HSE run on regular O atom near the interface of SiO2 on Si0.75Ge0.25(001) strained to Si, 0.2 Å into the Si0.75Ge0.25 from interface 2, total charge +1, reaction: H in a bond of the channel → H on the interface's O (remark: one path at one site in one model; more than one step, with one saddle converged; not checked against measurements) finished: activation barrier in the forward direction = 1.59 eV, ETS − EFS = 1.64 eV